r²SCAN gives Bi6WO12 in R-3 a single-crystal elastic constant C11 of 101 GPa, a single-crystal elastic constant C12 of 43.4 GPa, a single-crystal elastic constant C13 of 35.5 GPa, a single-crystal elastic constant C33 of 191 GPa, a single-crystal elastic constant C44 of 26.4 GPa and a single-crystal elastic constant C14 of 14.6 GPa.
r²SCAN+U predicts that CaMn(SO4)2 in C2/m has a single-crystal elastic constant C46 of -3.0 GPa.
r²SCAN predicts that SrBi(BO3)2 in C2/c has a single-crystal elastic constant C46 of 9.3 GPa.
r²SCAN+rVV10 gives Y6Sb2AsSe3 in C2/m a single-crystal elastic constant C44 of 80.5 GPa, a single-crystal elastic constant C55 of 38.3 GPa, a single-crystal elastic constant C66 of 35.9 GPa, a single-crystal elastic constant C15 of 17.5 GPa, a single-crystal elastic constant C25 of -10.1 GPa and a single-crystal elastic constant C35 of -8.2 GPa.